DFT (r2SCAN) predicts that Ca₅Ga₂As₆ in #55 ((100) biaxial strain, ε = -1.2%) has a theoretical minimum direct band gap of 0.371 eV.
HSE06@PBE predicts that a freestanding sheet of SnCdSe₂ has a theoretical minimum direct band gap of 2.376 eV.